WC predicts that HgBe3S2Se2 [Pmm2] has a theoretical energy gap of 1.36 eV.
B1WC gives Rb2Ga2SiGe [P-6m2] (+2% biaxial strain in the (0001) plane) a theoretical energy gap of 0.69 eV.
HSE predicts that MgSe5Zn4 [I-4, tetragonal] has a theoretical energy gap of 2.65 eV.
AM05 gives PtTe3 [P4/mmm, tetragonal] a theoretical energy gap of 0.00 eV.
GW (G0W0 from r2SCAN) predicts that LiO4RbW [I-4, tetragonal] (cell parameters taken from CsLiWO4) has a theoretical energy gap of 6.90 eV.
TPSSh predicts that Al4BiInSb4 [Cm, monoclinic] has a theoretical energy gap of 1.41 eV.
HSE predicts that Al4As3B2N3 [P3m1, trigonal] has a theoretical energy gap of 0.00 eV.
vdW-DF-cx gives Mo2O8W [P-3m1, trigonal] a theoretical energy gap of 0.00 eV.
HSE gives Cl6Rb3Y [R-3, rhombohedral] (cell parameters taken from Rb3LaCl6) a theoretical energy gap of 6.30 eV.
GGA-PBEsol gives potassium sulfide (K2S) [Fm-3m, cubic] (uniaxial strain ε = +3% along [111]) a theoretical energy gap of 2.29 eV.
r²SCAN predicts that Br6LiRb2Rh [P-3m1, trigonal] (uniaxial strain ε = +2% along [11-20]) has a theoretical energy gap of 1.75 eV.
GLLB-SC predicts that ScInW2N6 [Pm] (-2% biaxial strain in the (100) plane) has a theoretical energy gap of 2.70 eV.